Q: What does r2SCAN give for Ir4As4TeSe3 in R3?
A: The orientationally averaged effective hole mass (harmonic average) is 0.496 m₀, the highest Γ-point phonon frequency of the simulation cell is 274.0 cm-1 and the E$_{mix}$ (ref. IrAsTe and IrAsSe, both P213) is 21.50 meV/atom.